Calculations on a (1 1 1) slab of VZn3 (Pm-3m) (film 8.7 angstroms in thickness) with AM05 yield a calculated electronic band gap of 0.0 eV.

With SevenNet-0 (machine-learned potential), we obtain for NaLiTaNbO6 (R3) a B0 of 97 GPa.

With DFT-LDA, we obtain for a neutral vacancy on the Al sublattice (site 1 of 6) in Al6PAs3Sb2 (Pmm2) (24-atom supercell, referenced to the pure elements) a defect formation energy of 3.8 eV.

Calculations on a (0001) slab of Mg3Au (P63/mmc) (film 12.8 angstroms in thickness) with r2SCAN+rVV10 yield an electron work function of 3.4 eV.

With DFT (PBE), we obtain for VTaC2 (P4/mmm) a N(E) within ~0.4 eV of EF of 0.523 states/eV per atom.

With PBE+D3(BJ), we obtain for a two-dimensional structure of HfVSe4 (P2/m) (2 layers thick) an energy of cleavage of 0.5 J m-2.

Calculations on a (0 1 0) slab of MnFe2Co2 (Imm2) (film 5.2 angstroms in thickness) with DFT (PBEsol) (remark: doubtful) yield a net magnetization of 1.9 μB per atom.

With PBE+D3(BJ), we obtain for TiOBr (Pmmn) a formation energy per atom of -2.3 eV atom⁻¹.

With DFT (PBE), we obtain for neutral interstitial O in W2B (I4/mcm) ((001) biaxial strain ε = -2%, 24-atom cell, W-rich limit) a defect formation energy of 1.7 eV.

With SevenNet-0 (machine-learned potential), we obtain for a neutral vacancy on the O sublattice (site 4 of 4) in Y2TaNbO8 (C2) (24-atom supercell, referenced to the pure elements) a defect formation energy of 6.1 eV.

With DFT (PBE), we obtain for a two-dimensional structure of HfSSe (P3m1) (2 layers thick) (remark: doubtful) an ionisation energy of 5.8 eV.

Calculations on TiS2 (Pca21) with HSE03 yield a calculated minimum direct band gap of 1.105 eV.

With r2SCAN meta-GGA, we obtain for Ba2MnFeO6 (P4/mmm) a N(E) within ~0.4 eV of EF of 0.159 states/eV per atom, a spin polarisation of the electronic states near the Fermi level of 52.62 % and a maximum site-projected spin moment of 3.155 μ_B.

With r2SCAN meta-GGA, we obtain for Al2PSb (P3m1) a calculated electronic band gap of 0.8 eV.

Calculations on a (1 1 0) slab of AuGaAl (F-43m) (film 4.3 angstroms in thickness) with DFT (PBE) yield a N(E) within ~0.2 eV of EF of 0.514 states/eV per atom.

Calculations on a neutral Al antisite on the Y site in YAl2Ge2 (P-3m1) (30-atom supercell, referenced to the pure elements) with AM05 (remark: doubtful: it includes the strain energy of another functional's geometry) yield a defect formation energy of 2.9 eV.

With DFT (PBEsol), we obtain for the (100) surface of SnGe (Pmma) (10.8 Å film, hydrogen-capped) a surface formation energy with respect to the bulk and H2 molecules of 0.344 J m-2.

Calculations on a (11-20) slab of Hg5SSe2Te2 (R3m) (film 4.5 angstroms in thickness) with DFT (PBE) yield a calculated minimum direct band gap of 1.163 eV.

Calculations on an In substitutional on Sc (site 1 of 3) in Sc5AlN6 (C2/m) (1/10 substitution) with PET-MAD-S 1.6 (machine-learned potential) yield a substitution energy of 4.8 eV.

Calculations on a neutral vacancy on the Cs sublattice (site 2 of 2) in Cs3P2Cl9 (P-3m1) (28-atom supercell, referenced to the pure elements) with DFT-LDA (remark: doubtful: it includes the strain energy of another functional's geometry) yield a defect formation energy of 4.6 eV.

With EAM (force field), we obtain for the (001) surface of Fe2Ni3 (Immm) (19.0 Å film) a surface formation energy of 2.0 J m-2.

With PBE+D3(BJ), we obtain for AuScSSe (P3m1) a unit cell dimension a of 4.203 Å, a density of 6.220 g cm⁻³, an avg. NN distance rNN of 2.484 Å and a mean interlayer distance of 6.158 Å.

Calculations on In3AlN4 (Pm) with DFT (PBEsol) yield a mean bond length at the In site for 4-fold coordination of 2.144 Å.

Calculations on Cd2Zn3S4Se (R3m) with DFT (PBE) (remark: without LO-TO splitting) yield a highest phonon wavenumber at q = 0 (without LO–TO splitting) of 318 cm-1.